SrMoF5 in #15 by r2SCAN+U -> vibrational free energy at 50 K 45 meV/atom, vibrational free energy at 100 K 41 meV/atom, vibrational free energy at 200 K 26 meV/atom, vibrational free energy at 298 K 1 meV/atom, vibrational free energy at 600 K -116 meV/atom, vibrational free energy at 1000 K -330 meV/atom
Sc3ZrN4 in #65 by r2SCAN -> vibrational free energy at 50 K 70 meV/atom, vibrational free energy at 100 K 69 meV/atom, vibrational free energy at 200 K 64 meV/atom, vibrational free energy at 298 K 52 meV/atom, vibrational free energy at 600 K -22 meV/atom, vibrational free energy at 1000 K -175 meV/atom
YAg2ScO4 in #164 by r2SCAN -> vibrational free energy at 50 K 53 meV/atom, vibrational free energy at 100 K 50 meV/atom, vibrational free energy at 200 K 36 meV/atom, vibrational free energy at 298 K 13 meV/atom, vibrational free energy at 600 K -95 meV/atom, vibrational free energy at 1000 K -295 meV/atom
Li2VF6 in #136 by r2SCAN+U -> vibrational free energy at 50 K 59 meV/atom, vibrational free energy at 100 K 58 meV/atom, vibrational free energy at 200 K 49 meV/atom, vibrational free energy at 298 K 32 meV/atom, vibrational free energy at 600 K -59 meV/atom, vibrational free energy at 1000 K -235 meV/atom
dicalcium plumbide in #62 by r2SCAN -> vibrational free energy at 50 K 21 meV/atom, vibrational free energy at 100 K 14 meV/atom, vibrational free energy at 200 K -13 meV/atom, vibrational free energy at 298 K -52 meV/atom, vibrational free energy at 600 K -216 meV/atom, vibrational free energy at 1000 K -492 meV/atom
potassium plumbate in #193 by r2SCAN -> vibrational free energy at 50 K 45 meV/atom, vibrational free energy at 100 K 43 meV/atom, vibrational free energy at 200 K 29 meV/atom, vibrational free energy at 298 K 6 meV/atom, vibrational free energy at 600 K -106 meV/atom, vibrational free energy at 1000 K -311 meV/atom
Cs4USe5 in #79 by r2SCAN+rVV10 -> vibrational free energy at 50 K 15 meV/atom, vibrational free energy at 100 K 5 meV/atom, vibrational free energy at 200 K -30 meV/atom, vibrational free energy at 298 K -77 meV/atom, vibrational free energy at 600 K -264 meV/atom, vibrational free energy at 1000 K -573 meV/atom
In7AlSb8 in F-43m by r2SCAN+rVV10 -> vibrational free energy at 50 K 22 meV/atom, vibrational free energy at 100 K 15 meV/atom, vibrational free energy at 200 K -12 meV/atom, vibrational free energy at 298 K -50 meV/atom, vibrational free energy at 600 K -212 meV/atom, vibrational free energy at 1000 K -487 meV/atom
Pd16S7 in #217 by r2SCAN -> vibrational free energy at 50 K 32 meV/atom, vibrational free energy at 100 K 28 meV/atom, vibrational free energy at 200 K 8 meV/atom, vibrational free energy at 298 K -23 meV/atom, vibrational free energy at 600 K -159 meV/atom, vibrational free energy at 1000 K -398 meV/atom
CsC2N5 in #15 by r2SCAN -> vibrational free energy at 50 K 115 meV/atom, vibrational free energy at 100 K 111 meV/atom, vibrational free energy at 200 K 96 meV/atom, vibrational free energy at 298 K 76 meV/atom, vibrational free energy at 600 K -16 meV/atom, vibrational free energy at 1000 K -185 meV/atom
Bi2MgO4 in C2/m by r2SCAN -> vibrational free energy at 50 K 53 meV/atom, vibrational free energy at 100 K 51 meV/atom, vibrational free energy at 200 K 37 meV/atom, vibrational free energy at 298 K 16 meV/atom, vibrational free energy at 600 K -88 meV/atom, vibrational free energy at 1000 K -283 meV/atom
Zr4Pt2N in Fd-3m by r2SCAN -> vibrational free energy at 50 K 35 meV/atom, vibrational free energy at 100 K 31 meV/atom, vibrational free energy at 200 K 12 meV/atom, vibrational free energy at 298 K -17 meV/atom, vibrational free energy at 600 K -148 meV/atom, vibrational free energy at 1000 K -380 meV/atom
Ti2Ni2SnSb in #122 by r2SCAN -> vibrational free energy at 50 K 34 meV/atom, vibrational free energy at 100 K 31 meV/atom, vibrational free energy at 200 K 16 meV/atom, vibrational free energy at 298 K -11 meV/atom, vibrational free energy at 600 K -134 meV/atom, vibrational free energy at 1000 K -358 meV/atom
BiAuO2 in #11 by r2SCAN+rVV10 -> vibrational free energy at 50 K 45 meV/atom, vibrational free energy at 100 K 41 meV/atom, vibrational free energy at 200 K 23 meV/atom, vibrational free energy at 298 K -5 meV/atom, vibrational free energy at 600 K -129 meV/atom, vibrational free energy at 1000 K -350 meV/atom
YIn3Se4 in #166 by r2SCAN+rVV10 -> vibrational free energy at 50 K 18 meV/atom, vibrational free energy at 100 K 10 meV/atom, vibrational free energy at 200 K -21 meV/atom, vibrational free energy at 298 K -63 meV/atom, vibrational free energy at 600 K -236 meV/atom, vibrational free energy at 1000 K -526 meV/atom
KLi6TaO6 in #166 by r2SCAN -> vibrational free energy at 50 K 75 meV/atom, vibrational free energy at 100 K 74 meV/atom, vibrational free energy at 200 K 68 meV/atom, vibrational free energy at 298 K 55 meV/atom, vibrational free energy at 600 K -18 meV/atom, vibrational free energy at 1000 K -170 meV/atom
In3GaO6 in #206 by r2SCAN -> vibrational free energy at 50 K 63 meV/atom, vibrational free energy at 100 K 61 meV/atom, vibrational free energy at 200 K 52 meV/atom, vibrational free energy at 298 K 36 meV/atom, vibrational free energy at 600 K -51 meV/atom, vibrational free energy at 1000 K -223 meV/atom
FePO4·2H2O in #14 by r2SCAN+U -> vibrational free energy at 50 K 162 meV/atom, vibrational free energy at 100 K 161 meV/atom, vibrational free energy at 200 K 155 meV/atom, vibrational free energy at 298 K 145 meV/atom, vibrational free energy at 600 K 86 meV/atom, vibrational free energy at 1000 K -35 meV/atom
SrSi6N8 in #44 by r2SCAN -> vibrational free energy at 50 K 104 meV/atom, vibrational free energy at 100 K 103 meV/atom, vibrational free energy at 200 K 98 meV/atom, vibrational free energy at 298 K 88 meV/atom, vibrational free energy at 600 K 29 meV/atom, vibrational free energy at 1000 K -100 meV/atom
BiMnIn2S6 in #2 by r2SCAN -> vibrational free energy at 50 K 33 meV/atom, vibrational free energy at 100 K 28 meV/atom, vibrational free energy at 200 K 7 meV/atom, vibrational free energy at 298 K -23 meV/atom, vibrational free energy at 600 K -160 meV/atom, vibrational free energy at 1000 K -401 meV/atom
zinc-blende MnSe in F-43m by r2SCAN -> vibrational free energy at 50 K 27 meV/atom, vibrational free energy at 100 K 22 meV/atom, vibrational free energy at 200 K -1 meV/atom, vibrational free energy at 298 K -35 meV/atom, vibrational free energy at 600 K -182 meV/atom, vibrational free energy at 1000 K -436 meV/atom
CuIn5Se4S4 in #111 by r2SCAN+rVV10 -> vibrational free energy at 50 K 29 meV/atom, vibrational free energy at 100 K 24 meV/atom, vibrational free energy at 200 K 1 meV/atom, vibrational free energy at 298 K -32 meV/atom, vibrational free energy at 600 K -178 meV/atom, vibrational free energy at 1000 K -429 meV/atom
BaMn2Sb2 in #139 by r2SCAN+rVV10 -> vibrational free energy at 50 K 21 meV/atom, vibrational free energy at 100 K 15 meV/atom, vibrational free energy at 200 K -12 meV/atom, vibrational free energy at 298 K -51 meV/atom, vibrational free energy at 600 K -212 meV/atom, vibrational free energy at 1000 K -487 meV/atom
KLiHfF6 in #163 by r2SCAN -> vibrational free energy at 50 K 47 meV/atom, vibrational free energy at 100 K 43 meV/atom, vibrational free energy at 200 K 27 meV/atom, vibrational free energy at 298 K 2 meV/atom, vibrational free energy at 600 K -114 meV/atom, vibrational free energy at 1000 K -325 meV/atom